DFT results

DFT-LDA predicts that AlO4W [Cmmm, No. 65] has a DOS near EF (about ±0.2 eV) of 0.220 states/eV per atom.
AM05 predicts that AgMgZn [P-6m2, No. 187] has a DOS near EF (about ±0.2 eV) of 0.274 states/eV per atom and a mean carrier speed at the Fermi energy of 10.55 10⁵ m/s.
DFT (PBEsol) predicts that CdMg2OTe2 [C222, No. 21] has a DOS near EF (about ±0.2 eV) of 0.054 states/eV per atom.
optB88-vdW gives F4N2Ta [P-1, No. 2] ([001] axis strained uniaxially by +3%) a DOS near EF (about ±0.2 eV) of 0.693 states/eV per atom.
HSE06 hybrid DFT gives CrFeTa2 [Fm-3m, No. 225] (+3% biaxial strain parallel to (001)) a DOS near EF (about ±0.2 eV) of 0.189 states/eV per atom, a mean carrier speed at the Fermi energy of 4.885 10⁵ m/s, an E_strained − E_unstrained of 42.17 meV atom⁻¹ and a mean in-plane normal stress in the tension-positive convention of 15.08 GPa.
r2SCAN meta-GGA gives SeTeY2 [R3m, No. 160] (uniaxial [11-20] strain of +1.5%, laterally clamped) a DOS near EF (about ±0.2 eV) of 0.182 states/eV per atom, an E_strained − E_unstrained of 2.124 meV atom⁻¹ and an applied uniaxial stress (σ > 0 for tension) of 1.688 GPa.
optB86b-vdW predicts that CaSb2Zr [R3m, No. 160] has a DOS near EF (about ±0.2 eV) of 0.315 states/eV per atom and a mean carrier speed at the Fermi energy of 5.181 10⁵ m/s.
DFT (PBEsol) predicts that AlIn7 [Fm-3m, No. 225] (remark: doubtful) has a DOS near EF (about ±0.2 eV) of 0.463 states/eV per atom.
DFT-LDA gives CaAl2Cu4 [I4/mmm] (on the lattice of CaMg2Cu4) a DOS near EF (about ±0.2 eV) of 0.337 states/eV per atom.
DFT-LDA gives CoPt3Al4 [R3] (at 1.5 GPa) a DOS near EF (about ±0.2 eV) of 0.601 states/eV per atom.
DFT (PBEsol) predicts that AsGa2InSb2 [P3m1, No. 156] (-3.6% biaxial strain parallel to (0001)) has a DOS near EF (about ±0.2 eV) of 0.131 states/eV per atom, an orientationally averaged unscreened plasma frequency of 1.573 eV, a Drude ħω_p (ab-plane component) of 1.668 eV, an intraband plasma energy for polarisation parallel to the c axis of 1.363 eV, a direction-averaged ρλ of 96.99 10⁻¹⁶ Ω m² and a basal-plane resistivity scaling figure of merit (ρ0λ) of 82.21 10⁻¹⁶ Ω m².
PBEsol+SOC gives Co2Y3Zn [P4/mmm, No. 123] a DOS near EF (about ±0.2 eV) of 0.668 states/eV per atom, a largest atomic spin magnetic moment of 0.725 μ_B and a maximum on-site orbital magnetic moment (absolute value) of 0.056 μ_B.
LDA (VWN) gives NbPt [Pmma] (+0.8% uniaxial strain along [001]) a DOS near EF (about ±0.2 eV) of 0.868 states/eV per atom and a mean carrier speed at the Fermi energy of 3.997 10⁵ m/s.
HSE06 hybrid DFT predicts that Ba2MgSr [F-43m, No. 216] (remark: doubtful) has a DOS near EF (about ±0.2 eV) of 0.827 states/eV per atom and a mean carrier speed at the Fermi energy of 2.952 10⁵ m/s.
r2SCAN+SOC gives AgPdY2 [P4/mmm, No. 123] (-2% biaxial strain parallel to (110)) (remark: doubtful) a DOS near EF (about ±0.2 eV) of 0.714 states/eV per atom and a mean carrier speed at the Fermi energy of 5.189 10⁵ m/s.
DFT (PBEsol) gives δ-AuSn [P63/mmc] (+2% uniaxial strain along [1-100]) a DOS near EF (about ±0.2 eV) of 0.333 states/eV per atom, a mean carrier speed at the Fermi energy of 11.33 10⁵ m/s, an E_strained − E_unstrained of 1.256 meV atom⁻¹ and an applied uniaxial stress (σ > 0 for tension) of 0.904 GPa.
HISS+SOC gives GaNb6Pt [Pm-3, No. 200] a DOS near EF (about ±0.2 eV) of 0.734 states/eV per atom.
MS-B86bl predicts that Mg2Pd2Sc [C2/m, No. 12] (uniaxial [001] strain of +1.6%, laterally clamped) has a DOS near EF (about ±0.2 eV) of 0.527 states/eV per atom, an E_strained − E_unstrained of 1.726 meV atom⁻¹ and an applied uniaxial stress (σ > 0 for tension) of 1.910 GPa.
HISS+SOC predicts that Au2Ta [P6_3/mmc, No. 194] has a DOS near EF (about ±0.2 eV) of 0.443 states/eV per atom.
MS1 gives palladium silicide (Pd2Si) [P4/nmm, No. 129] a DOS near EF (about ±0.2 eV) of 0.125 states/eV per atom and an energy per atom referenced to the P-62m structure of 77.08 meV atom⁻¹.
optB88-vdW predicts that NiRu2Y3 [P4/mmm, No. 123] (remark: doubtful) has a DOS near EF (about ±0.2 eV) of 0.439 states/eV per atom.
r2SCAN meta-GGA predicts that Ti3W5 [Cmmm, No. 65] has a DOS near EF (about ±0.2 eV) of 1.204 states/eV per atom.
DFT (PBEsol) predicts that AuCuEr2 [Fm-3m, No. 225] has a DOS near EF (about ±0.2 eV) of 3.406 states/eV per atom, a mean carrier speed at the Fermi energy of 0.994 10⁵ m/s, a spin polarization P close to the Fermi level of -82.72 % and a largest atomic spin magnetic moment of 2.513 μ_B.
HSE06 hybrid DFT predicts that La6MnN2Zn [I4/mmm, No. 139] (biaxially strained by +2.4% in the (110) plane, cell otherwise fixed) has a DOS near EF (about ±0.2 eV) of 0.559 states/eV per atom, a spin polarization P close to the Fermi level of -32.67 % and a largest atomic spin magnetic moment of 4.906 μ_B.
DFT (PBEsol) predicts that Si5Sn3 [R3m, No. 160] (at p = 2 GPa) has a DOS near EF (about ±0.2 eV) of 0.040 states/eV per atom.
HSE03 gives Sr2Mg2Zn2Si3Ge [C2] a DOS near EF (about ±0.2 eV) of 0.180 states/eV per atom.
HSE06 hybrid DFT gives Cd4SnTe5 [R-3m, No. 166] a DOS near EF (about ±0.2 eV) of 0.147 states/eV per atom.
r2SCAN+SOC predicts that Nb2Pb [I4/mmm] has a DOS near EF (about ±0.2 eV) of 0.404 states/eV per atom and a mean carrier speed at the Fermi energy of 4.511 10⁵ m/s.
DFT-LDA predicts that C2Ge3Sn [P3m1, No. 156] (at p = 7.5 GPa) has a DOS near EF (about ±0.2 eV) of 0.195 states/eV per atom.
AM05 gives InNi3 [Pm-3m, No. 221] a DOS near EF (about ±0.2 eV) of 1.076 states/eV per atom, a mean carrier speed at the Fermi energy of 2.245 10⁵ m/s, a spin polarization P close to the Fermi level of -47.26 % and a largest atomic spin magnetic moment of 0.250 μ_B.
AM05 gives CNRuTi [Pmm2, No. 25] a DOS near EF (about ±0.2 eV) of 0.566 states/eV per atom and a mean carrier speed at the Fermi energy of 2.241 10⁵ m/s.
TM predicts that Gd3ScS [Pm-3m] has a DOS near EF (about ±0.2 eV) of 1.500 states/eV per atom, a spin polarization P close to the Fermi level of -23.17 % and a largest atomic spin magnetic moment of 6.938 μ_B.